crystal & symmetry & method & total DOS at the Fermi energy calculated with SOC [per eV per atom] \\
\hline
Y$_{2}$ScTe$_{3}$ & Immm & r2SCAN+rVV10 & 0.60 \\